Simulation summary

silicon diffusion via Si¹⁺-O-Si⁴⁺ at the -0.1% strained SiO2/Si(110) interface (model A, across 28, Si-O-Si bond angle 150°); PET-MAD (a learned potential); E_form vs. the atom in crystalline Si: 2.19 eV; energy difference for the hop (final minus initial): 0.518 eV
oxygen migration pathway Ge–BH–Si(IV), with Ge in place of Si(IV) and BH in place of O, in the amorphous SiO2 network at a strain of +5.0% (model C, across site 46, 162° Si–O–Si angle); PET-MAD (a learned potential); E_form vs. the atom in crystalline Si: -0.675 eV; energy difference for the hop (final minus initial): -3.86 eV
S atom moving along the Si(II)–O–Ge linkage, with Ge in place of Si(IV), in model A of the interface between Si(001) and SiO2 (across 15, 142° Si–O–Si angle); r²SCAN (VASP, on a learned potential's structure); E_form vs. the atom in crystalline Si: 1.34 eV; energy difference for the hop (final minus initial): -0.226 eV
Si hopping along SiH2(for O)-Si⁴⁺-O at a Si(001)/SiO2 interface, model A (around 19: Si-O-Si 144° and 155°); HSE06 hybrid DFT; E_form vs. the atom in crystalline Si: 3.68 eV; energy difference for the hop (final minus initial): 0.232 eV
B hopping along Si⁰-Ge(for Si³⁺)-O at a rough Si(001)/SiO2 interface (entry 19: Si-Si 2.35 Å, Si-O-Si 140°) at +6.0% strain; PET-MAD (a learned potential); E_form vs. the atom in crystalline Si: 1.08 eV; activation energy for migration: 0.795 eV
S migration along the Si⁰-Si³⁺-O pathway at the Si(111)/SiO2 interface (model E, entry 33, Si-Si bond length 2.43 Å, Si-O-Si bond angle 131°); HSE06 hybrid DFT; E_form vs. the atom in crystalline Si: -2.90 eV; energy difference for the hop (final minus initial): 3.87 eV; activation energy for migration: 4.58 eV
Si hopping along CH2(for O)-Si⁴⁺-CH2(for O) at a Si(001)/SiO2 interface, model A (around 19: Si-O-Si 144° and 155°); PET-MAD (a learned potential); E_form vs. the atom in crystalline Si: 3.22 eV; energy difference for the hop (final minus initial): 0.525 eV
Pd jump along the 116° Si(IV)-O-Si(IV) linkage at site 6 in amorphous SiO2 model D; HSE06 hybrid DFT; E_form vs. the atom in crystalline Si: 2.01 eV; activation energy for migration: 0.469 eV
As hopping along Si⁰-Si³⁺-O at a Si(111)/SiO2 interface, model A (entry 30: Si-Si 2.39 Å, Si-O-Si 136°); PET-MAD (a learned potential); E_form vs. the atom in crystalline Si: 2.43 eV; energy difference for the hop (final minus initial): 1.79 eV
P hopping along Si⁰-Ge(for Si³⁺)-O at a Si(110)/SiO2 interface, model C (entry 40: Si-Si 2.34 Å, Si-O-Si 140°); PET-MAD (a learned potential); E_form vs. the atom in crystalline Si: 2.95 eV; energy difference for the hop (final minus initial): 0.593 eV
phosphorus diffusion step via the 139° Si³⁺–O–Si³⁺ linkage (site 21) in Si(110)/SiO2 interface model E; HSE06 hybrid DFT; E_form vs. the atom in crystalline Si: 4.19 eV; energy difference for the hop (final minus initial): 0.867 eV
B migration along O–Si⁴⁺–O at the Si(111)/SiO2 interface (model A, site 1, Si–O–Si angles 117° and 117°); PET-MAD (a learned potential); E_form vs. the atom in crystalline Si: 3.60 eV; energy difference for the hop (final minus initial): -1.90 eV
one Si atom moving along the O-Sn-O linkage, where tin substitutes for Si⁴⁺, around site 28 at the interface between (110) silicon and SiO2 (model D, Si-O-Si angles 158° and 135°); PET-MAD (a learned potential); E_form vs. the atom in crystalline Si: 2.87 eV; energy difference for the hop (final minus initial): -1.27 eV
Si⁰–Si²⁺–O hop of one germanium atom at a rough Si(001)–SiO2 boundary (no. 26, with Si–Si = 2.38 Å and Si–O–Si = 142°); PET-MAD (a learned potential); E_form vs. the atom in crystalline Si: 3.98 eV; energy difference for the hop (final minus initial): -1.59 eV
Pb migration along the Si⁰–Si³⁺–O path at the Si(001)/SiO2 interface (model A, entry 37, Si–Si = 2.33 Å, Si–O–Si = 143°); r²SCAN (CP2K, on a learned potential's structure, mesh: 2); E_form vs. the atom in crystalline Si: 3.22 eV; energy difference for the hop (final minus initial): 1.31 eV
Ga hop along Si3+–O–Si4+ bridge no. 2 (bridging angle 125°) in Si(001)–SiO2 interface model B at strain ε = +4.0%; PET-MAD (a learned potential); E_form vs. the atom in crystalline Si: 2.05 eV; energy difference for the hop (final minus initial): -0.242 eV
Tl migration along O-Hf-O with Hf substituting for Si⁴⁺ at a rough Si(001)/SiO2 interface (around site 20, Si-O-Si angles 142° and 172°); PET-MAD (a learned potential); E_form vs. the atom in crystalline Si: -2.18 eV; activation energy for migration: 4.84 eV
interfacial Si migration in Si(110)/SiO2 (model G, entry 55, route Si(0)-C-O, C-substituted Si(+1) site, Si-Si = 2.34 Å, Si-O-Si = 150 deg, strain = +1.0%); HSE06 (CP2K, on a learned potential's structure); E_form vs. the atom in crystalline Si: 2.55 eV; energy difference for the hop (final minus initial): -2.43 eV
N hopping along Ge(for Si⁰)-Si¹⁺-S(for O) at a Si(111)/SiO2 interface, model A (entry 19: Si-Si 2.30 Å, Si-O-Si 135°) at -4.0% strain; PET-MAD (a learned potential); E_form vs. the atom in crystalline Si: 0.04 eV; activation energy for migration: 1.11 eV
antimony diffusing along Si(2+)-O-Si(4+) at a rough SiO2-on-Si(001) interface subjected to -4.0% strain (across 27, Si-O-Si angle 160 degrees); PET-MAD (a learned potential); E_form vs. the atom in crystalline Si: 3.83 eV; activation energy for migration: 0.485 eV
C migration along O–Si⁴⁺–O at the Si(110)/SiO2 interface (model A, site 4, Si–O–Si angles 128° and 177°); r²SCAN (CP2K, relaxed, arrangements: 3, mesh: 1); E_form vs. the atom in crystalline Si: 4.04 eV; energy difference for the hop (final minus initial): -0.857 eV
As hopping along Ge(for Si³⁺)-O-Si⁴⁺ at a Si(111)/SiO2 interface, model A (across 33: Si-O-Si 149°) at -5.0% strain; HSE06 (CP2K, on a learned potential's structure, spin orbit: False); E_form vs. the atom in crystalline Si: 2.35 eV; energy difference for the hop (final minus initial): 1.54 eV
Si hopping along Pt(for Si²⁺)-O-Si⁴⁺ at a Si(110)/SiO2 interface, model D (across 18: Si-O-Si 140°); PET-MAD (a learned potential); E_form vs. the atom in crystalline Si: 0.791 eV; energy difference for the hop (final minus initial): -1.09 eV
Ge hopping along Si³⁺-CH2(for O)-Ge(for Si⁴⁺) at a Si(110)/SiO2 interface, model C (across 3: Si-O-Si 130°) at -6.0% strain; PET-MAD (a learned potential); E_form vs. the atom in crystalline Si: 3.96 eV; energy difference for the hop (final minus initial): -0.727 eV